DFT results

With ωB97M-V//ωB97X-D3(BJ), we obtain for gaseous SiCl (name: chlorosilylidyne radical) a Si 3p AO contribution to the ionized MO (vertical ionization) of 86 %, a Cl 3p AO contribution to the ionized MO (vertical ionization) of 10 % and a root-mean-square orbital radius r_rms of the electron removed by vertical ionization of 1.7 Å.

Calculations on gaseous Si(NMe2)2(OMe) (name: bis(dimethylamido)(methoxo)silicon) with ωB97M-V//ωB97X-D3(BJ) yield a Si 3p AO contribution to the ionized MO (vertical ionization) of 37 %, a Si 3s AO contribution to the ionized MO (vertical ionization) of 20 %, a N 2p AO contribution to the ionized MO (vertical ionization) of 19 %, an O 2p AO contribution to the ionized MO (vertical ionization) of 8 %, a C 2p AO contribution to the ionized MO (vertical ionization) of 5 % and a H 1s AO contribution to the ionized MO (vertical ionization) of 4 %.

With ωB97M-V//ωB97X-D3(BJ), we obtain for gaseous SiH(NCO) (name: hydrido(isocyanato)silicon) a Si 3p AO contribution to the ionized MO (vertical ionization) of 40 %, a Si 3s AO contribution to the ionized MO (vertical ionization) of 23 %, a H 1s AO contribution to the ionized MO (vertical ionization) of 14 %, a N 2p AO contribution to the ionized MO (vertical ionization) of 10 %, an O 2p AO contribution to the ionized MO (vertical ionization) of 6 % and a root-mean-square orbital radius r_rms of the electron removed by vertical ionization of 1.9 Å.

With ωB97M-V//ωB97X-D3(BJ), we obtain for gaseous Si(CF3)2 (name: bis(trifluoromethyl)silicon) a Si 3p AO contribution to the ionized MO (vertical ionization) of 45 %, a Si 3s AO contribution to the ionized MO (vertical ionization) of 23 %, a F 2p AO contribution to the ionized MO (vertical ionization) of 15 %, a C 2p AO contribution to the ionized MO (vertical ionization) of 8 %, a portion of the vertically ionised orbital falling outside the shells occupied in the free atoms of 5 % and a root-mean-square orbital radius r_rms of the electron removed by vertical ionization of 1.7 Å.